We ran r2SCAN on Li18Cd11Sn10S38 [P1] and found that its atomic volume is 23.4 Å3/atom.

We ran r2SCAN+rVV10 on the (001) surface of Ba2 Hg1 Te2 [No. 129] and found that its surface energy is 0.25 J/m2.

When the (10-12) surface of Al1 Hf1 Re3 Sc1 [No. 186] is calculated with r2SCAN, the surface energy is 2.71 J/m2.

When Mn1 O4 Ti1 [No. 14] (element: O) is calculated with r2SCAN+U, the surface oxygen vacancy formation energy is -0.25 eV.

We ran r2SCAN on As1 O1 Sm1 Zn1 [No. 166] and found that its G-modulus is 52 GPa and its modulus of elasticity is 133 GPa.

We ran HSE06 on B1 Li1 [No. 194] and found that its computed bandgap is 0.00 eV.

When the (11-20) surface of Al1 As3 Ga3 Sb1 [No. 156] is calculated with r2SCAN+rVV10, the surface energy is 0.69 J/m2.

We ran r2SCAN on Al1 Ga1 N2 [No. 26] and found that its ΔE_f is -1.14 eV per atom.

We ran revTPSS on Ir3 La1 [No. 166] and found that its net spin moment is 0.00 μB per atom.

We ran r2SCAN+rVV10 on the (01-15) surface of As7 Hg7 P6 W1 [No. 146] (remark: perhaps lowered by a distortion) and found that its surface energy is 0.32 J/m2.

We ran r2SCAN on Ba1 Lu2 O7 Pr2 [No. 4] and found that its ρ_calc is 7.69 g cm⁻³ and its energy relative to the most stable decomposition products is 29 meV atom⁻¹.

When Fe1 Ir5 La4 [No. 12] is calculated with r2SCAN, the elongation of the Wulff shape is 1.05, the equilibrium morphology flatness is 1.14, the proportion of the equilibrium particle surface occupied by the dominant facet type is 21 %, the weighted surface energy of the Wulff shape is 1.21 J/m2, the formation energy E_f of 5 nm NPs is -0.440 eV per atom and the ECS sphericity is 0.95.

When Co3 Sn4 Th3 [No. 220] is calculated with r2SCAN (remark: the magnetic order is undecided), the largest atomic magnetic moment is 1.29 Bohr magnetons, the spontaneous magnetization is 0.00 T, the abs((N_↑ − N_↓)/(N_↑ + N_↓)) at E_F is 0.00 % and the min(E_non-FM) − E_FM is -3 meV per magnetic atom.

When B4 Cr4 Ga1 [No. 71] is calculated with r2SCAN, the ρ_calc is 6.62 g cm⁻³, the energy relative to the most stable decomposition products is 48 meV atom⁻¹, the atomisation energy per atom is 4.95 eV per atom and the density of states at the Fermi level is 0.37 per eV per atom.

We ran r2SCAN on La2 Na1 Sc3 [No. 164] (remark: the magnetic order is undecided) and found that its net spin moment is 0.06 μB per atom.

When Sr4(CN2)N2 [Pnma] is calculated with HSE06, the computed smallest valence-to-conduction band separation at the same k-point is 2.32 eV and the computed electronic band gap E_g with SOC included is 2.16 eV.

When Ba1 F2 S1 Sr1 [No. 156] is calculated with an estimate of Ce³⁺'s light (r2SCAN+U ΔSCF and a learned potential's force constants), the Ce(III) luminescence Stokes shift (est.) is 0.24 eV and the estimated PL linewidth of each Ce(III) doublet component at T = 300 K is 193 meV.

When K1 Li3 Mg4 O48 Si16 V4 [No. 2] is calculated with r2SCAN, the proportion of the equilibrium particle surface occupied by the dominant facet type is 89 %.

When a neutral Hg vacancy in Th2HgTe [Fm-3m] (Hg-rich) is calculated with r2SCAN+rVV10, the defect formation enthalpy ΔH_f is 1.34 eV.

We ran r2SCAN+rVV10 on the (001) surface of CuAu-type CuGaS₂ (remark: may be polar) and found that its surface energy is 1.63 J/m2.

We ran r2SCAN+rVV10 on In1 La1 S3 Se1 Sr1 [No. 62] and found that its atomic volume is 24.8 Å3/atom.

We ran rev-vdW-DF2 on orthorhombic GeS [Pnma] and found that its ΔE_f is -0.34 eV per atom. In the lab, it shows a formation enthalpy of -69 kJ/mol (298 K).

We ran r2SCAN+rVV10 on Hg1 Li2 Se4 Sn1 [No. 31] and found that its ΔE_f is -0.79 eV per atom.

When Ni3 Sc2 Si1 [No. 194] is calculated with r2SCAN, the net spin moment is 0.00 μB per atom.